Simulation summary

According to HSE06, orthorhombic Rh2Ni3 (space group Immm, #71) (-1.5% biaxial strain in (100), no Poisson relaxation) has an electronic DOS in a window of about ±0.2 eV centered on the Fermi energy of 0.383 states/eV per atom, a spin polarization ratio near the Fermi energy of -43.24 %, a maximum site-projected spin moment of 1.115 μ_B, a strain-induced change in total energy of -6.832 meV per atom and an average in-plane stress (tensile positive) of -6.827 GPa.
At the HSE06 level, monoclinic Hg4SSe2Te (space group P2/m, #10) (remark: doubtful) shows an electronic DOS in a window of about ±0.2 eV centered on the Fermi energy of 0.390 states/eV per atom.
According to HSE06, tetragonal Y2LaNi (space group P4mm, #99) has an electronic DOS in a window of about ±0.2 eV centered on the Fermi energy of 1.178 states/eV per atom and a mean Fermi velocity ⟨vF⟩ of 3.001 10⁵ m/s.
According to optB86b-vdW, trigonal TiPt2S3Se3 (space group P3m1, #156) has an electronic DOS in a window of about ±0.2 eV centered on the Fermi energy of 0.175 states/eV per atom.
According to SCAN+rVV10, tetragonal Hg2SnGeSb4 (space group I-4, #82) has an electronic DOS in a window of about ±0.2 eV centered on the Fermi energy of 0.081 states/eV per atom.
According to HSEsol, PdAuZn (space group Cm) (-0.75% biaxial strain in the (001) plane) has an electronic DOS in a window of about ±0.2 eV centered on the Fermi energy of 0.185 states/eV per atom, a strain-induced change in total energy of 1.326 meV per atom and an average in-plane stress (tensile positive) of -1.801 GPa.
At the LDA level, TaCu (space group Cmmm) (on the lattice of TaAl) shows an electronic DOS in a window of about ±0.2 eV centered on the Fermi energy of 0.870 states/eV per atom and a mean Fermi velocity ⟨vF⟩ of 5.212 10⁵ m/s.
At the HSE06 level, tetragonal Ti3Cu2 (space group I4/mmm, #139) (under 4 GPa pressure) shows an electronic DOS in a window of about ±0.2 eV centered on the Fermi energy of 0.726 states/eV per atom.
At the LDA (VWN) level, ScCu4Ga (space group Cmmm) shows an electronic DOS in a window of about ±0.2 eV centered on the Fermi energy of 0.522 states/eV per atom.
According to OFR2, orthorhombic TaMo2Pt (space group Ama2, #40) has an electronic DOS in a window of about ±0.2 eV centered on the Fermi energy of 1.054 states/eV per atom.
At the r2SCAN level, orthorhombic Sc2HfN3 (space group Immm, #71) shows an electronic DOS in a window of about ±0.2 eV centered on the Fermi energy of 0.175 states/eV per atom.
At the BLYP level, orthorhombic ordered TaAs0.5P0.5 (space group Imm2, #44) shows an electronic DOS in a window of about ±0.2 eV centered on the Fermi energy of 0.156 states/eV per atom and a mean Fermi velocity ⟨vF⟩ of 3.208 10⁵ m/s.
According to vdW-DF3-opt1, tetragonal PdCu2Al (space group P4/mmm, #123) has an electronic DOS in a window of about ±0.2 eV centered on the Fermi energy of 0.394 states/eV per atom and a mean Fermi velocity ⟨vF⟩ of 6.658 10⁵ m/s.
According to r2SCAN, tetragonal PbTe3 (space group P4/mmm, #123) (in the SnTe3 lattice) (remark: doubtful) has an electronic DOS in a window of about ±0.2 eV centered on the Fermi energy of 0.411 states/eV per atom and a mean Fermi velocity ⟨vF⟩ of 10.71 10⁵ m/s.
At the HSE06 level, tetragonal LaPdGe2Si (space group I4mm, #107) (under biaxial strain of -2% in the (100) plane) shows an electronic DOS in a window of about ±0.2 eV centered on the Fermi energy of 0.216 states/eV per atom and an average in-plane stress (tensile positive) of -4.194 GPa.
At the OFR2 level, tetragonal KSrZr2O6 (space group P4/mmm, #123) shows an electronic DOS in a window of about ±0.2 eV centered on the Fermi energy of 0.560 states/eV per atom.
At the r2SCAN level, cubic ScZrW4 (space group F-43m, #216) (under biaxial strain of -2.25% in the (111) plane) shows an electronic DOS in a window of about ±0.2 eV centered on the Fermi energy of 0.647 states/eV per atom, a strain-induced change in total energy of 21.58 meV per atom and an average in-plane stress (tensile positive) of -8.616 GPa.
At the PBEsol level, orthorhombic W (space group Ibam, #72) shows an electronic DOS in a window of about ±0.2 eV centered on the Fermi energy of 0.981 states/eV per atom.
According to HSE12s, PdNi3Si4 (space group Amm2) has an electronic DOS in a window of about ±0.2 eV centered on the Fermi energy of 0.196 states/eV per atom.
At the HSE06 level, Ce3InN (space group Pm-3m) shows an electronic DOS in a window of about ±0.2 eV centered on the Fermi energy of 0.352 states/eV per atom, a spin polarization ratio near the Fermi energy of -0.90 % and a maximum site-projected spin moment of 0.963 μ_B.
According to HSE06, InPtPd2 (space group P4/mmm) has an electronic DOS in a window of about ±0.2 eV centered on the Fermi energy of 0.522 states/eV per atom and a mean Fermi velocity ⟨vF⟩ of 4.998 10⁵ m/s.
At the rVV10 level, trigonal RuTeF (space group P3m1, #156) shows an electronic DOS in a window of about ±0.2 eV centered on the Fermi energy of 0.775 states/eV per atom, a mean Fermi velocity ⟨vF⟩ of 1.705 10⁵ m/s, a spin polarization ratio near the Fermi energy of -98.73 %, a GH of 13.59 GPa, a modulus of elasticity (Hill average) of 37.57 GPa and a C11 of 81.98 GPa.
According to PBEsol, monoclinic NbAl2 (space group P2/m, #10) has an electronic DOS in a window of about ±0.2 eV centered on the Fermi energy of 0.494 states/eV per atom, a ħω_p (directional average) of 4.411 eV and an orientation-averaged ρλ product of 13.40 10⁻¹⁶ Ω m².
According to LDA, rhombohedral Sn2CSi (space group R3m, #160) (remark: doubtful) has an electronic DOS in a window of about ±0.2 eV centered on the Fermi energy of 0.396 states/eV per atom.